hexagonal La₂O₃(0001) hydroxylated to 10.0 OH groups/nm², O atom (in C2H3O2; bonded to C, and to La of the surface; accepting an H bond from O) of the adsorbed product of the step OH* + AcOH → OAc* + H2O, adsorbed at an areal density of 0.83/nm² / PBEsol ΔSCF on r2SCAN+rVV10 geometries (remark: its lab check passed, but had no case like this; one of several forms of this termination; the surface is metastable, as it has a lower form; the product may have lower forms; a little less sure, as it converged slowly) / binding energy Eb of the oxygen 1s level with respect to the vacuum level of the surface without adsorbates (calibrated to one measured line): 535.74 eV
aluminum nitride, lithium at the aluminum position neighboring scandium at the aluminum position (Li_Al–Sc_Al), charge -1, spin 1/2, about Cs symmetry, nucleus: Sc with 5 N at 2.03 to 2.78 Å, part of the defect, 2.05 Å from the atom with the most spin / r2SCAN on HSE06 geometries / atomic spin population (Voronoi partitioning): 0.000 electrons
antipolar Pbca polymorph of HfO₂ containing 3.12% yttrium in its cation sublattice and 1.56% hydrogen in its anion sublattice, 0 GPa, Hf₃₁YO₆₃H quasirandom supercell, single configuration / r2SCAN+rVV10 (remark: not checked against measurements) / energy referenced to the polar Pca21 structure: -17.2 meV per formula unit
an O dangling bond (backed by one Si) near the interface of SiO2 on Si(001) (model 3), 5.3 Å into the amorphous SiO2 from interface 1, total charge 0, reaction: O-H + H′2 → O-H′ + HH′ / RPBE (remark: one path at one site in one model; the products have a lower arrangement; the same calculation in HSE06 missed its lab check) / ETS − EFS: 2.79 eV / energy change of the reaction (products minus reactants): -0.18 eV
amorphous In-Ga oxide (In:Ga = 1:2), Ga atom (bonded to 4 O; 3.66 Å from the defect) at an O vacancy with one H 3.4 Å away (charge +1; as H on metal; the missing O was bonded to 1 In and 3 Ga; the metals nearest to the vacant site are Ga at 1.8 Å, Ga at 2.0 Å, Ga at 2.2 Å, In at 2.7 Å and Ga at 3.3 Å) / r²SCAN (remark: not checked against measurements; a learned potential made the glass; without the cell's charged background, about 0.2 eV higher per unit of positive charge; with the core hole its sign may differ) / initial-state chemical shift of the Ga 1s binding energy from its mean in the defect-free film: 0.16 eV / initial-state ΔBE(Ga 1s) vs. the same atom without the defect: 0.27 eV
(2×1)-reconstructed Ge(100) carrying one H on every dimer atom and 0.8 adsorbed HCl/nm², A = 1.28 nm² per surface cell / r2SCAN+rVV10 (remark: a rebuilt layer, which a real surface needn't reach) / mean net atomic charge (Bader) of added H with 1 Ge neighbours: -0.32 e / mean bonded H-Ge interatomic distance, added H attached to 1 Ge: 1.537 Å
ordered Hf₀.₅Zr₀.₅O₂ (space group Pc, no. 7), hafnium-site vacancy (V_Hf), net magnetization 0 μB (q = 0), 1 μB (q = -1) / HISS (remark: the same atoms are lower as another defect; a lower electronic state was found; the carrier changes its orbital on the way; one vibration describes it poorly; from an extrapolated curve; such barriers missed their lab check, and real ones can be far lower) / classical thermal barrier for electron capture from the 1D configuration-coordinate model, starting charge state 0: 0.04 eV
amorphous phase of In-Ga-Zn-O with 1:3:6 cation stoichiometry, O atom (bonded to 2 Ga and 1 Zn; 3.60 Å from the defect) at interstitial H (charge -1; as a hydroxyl; nearest metals Zn at 2.4 Å, In at 2.6 Å, Ga at 2.6 Å, Ga at 2.6 Å and Zn at 2.7 Å) / r²SCAN (remark: such values missed their lab check; a learned potential made the glass; metals trap two of the electrons, and in HSE06 such forms are almost never as stable as charge +1) / electric quadrupole coupling constant C_Q of the O-17 nucleus: 5.17 MHz / EFG asymmetry parameter η: 0.45